Simulation summary

RuIr3 (Pm-3m); r2SCAN meta-GGA; electron-phonon interaction constant lambda 0.459; electron mean free path at 300 K 7.652 nm
half-Heusler MgAuSn (No. 216); r2SCAN meta-GGA; electron-phonon interaction constant lambda 0.313; electron mean free path at 300 K 16.83 nm
cubic Zr6GaSb (No. 200); GGA-PBEsol (remark: doubtful); electron-phonon interaction constant lambda 1.152; electron mean free path at 300 K 1.183 nm
HfTa2W3 (Amm2), on the lattice of TiTa2W3; r2SCAN meta-GGA; electron-phonon interaction constant lambda 0.580; electron mean free path at 300 K 6.482 nm
face-centered cubic palladium, uniaxial strain ε = +2.4% along [110]; r2SCAN meta-GGA; electron-phonon interaction constant lambda 0.404; electron mean free path at 300 K 7.395 nm
monoclinic Sc2TiC2 (No. 15); r2SCAN meta-GGA (remark: doubtful); electron-phonon interaction constant lambda 0.177; electron mean free path at 300 K 6.760 nm
monoclinic Nb2VCN2 (No. 8); r2SCAN meta-GGA; electron-phonon interaction constant lambda 0.397; electron mean free path at 300 K 4.070 nm
TiMo3 (Immm); GGA-PBEsol; electron-phonon interaction constant lambda 0.306; electron mean free path at 300 K 11.40 nm